Computed values

crystal; symmetry; system; theory; remark; magnetization M [Bohr magnetons per atom]
O4 Ru1 V1; Cmmm, orthorhombic; same cell size and shape as TaRuO₄; AM05; doubtful: the cell isn't fully relaxed; 0.07
Hf2 S3 Se3 V1; P3m1, trigonal; same cell size and shape as VPt₂S₃Se₃; rVV10+SOC; -; 0.12
MnPt7; Fm-3m; -; HSE06; not the ground state; 0.89
Lu1 Mn2 O6; P-31m, trigonal; -; r2SCAN; -; 0.56